Crystal & Case & Method & Remark & Activation barrier with respect to the separately adsorbed reactants [eV] \\
\hline
reaction of Ir(CH2CHCH2)* with O* forming Ir* and CH2CH(CH2)O* on Ir(100) & - & RPBE//rev-vdW-DF2 & the saddle is only one stage's, and another may be higher; DFT didn't follow the whole path; an earlier saddle may be higher & 1.47 \\
reaction MoH2Cp2* + O* → MoH2(Cp)* + cyclo[CH(O)CHCHCHCH]* on Mo(321) precovered with 10.8 O per nm² & slab cell with a surface area of 1.67 nm² & optB88-vdW//rev-vdW-DF2 & the same calculation in rev-vdW-DF2 missed its lab check on clean surfaces' barriers; an adsorbate's ring lies on the surface, and has nearly left its metal; an adsorbed state may be short-lived; it may split as it lands; the barrier may be far too high, as the path may not begin at the reactant's lowest pose; the layer rearranges into a higher form than its reference, and a lower one may exist; the barrier may be too low, as DFT didn't follow the whole path; DFT didn't follow the whole path & 2.84 \\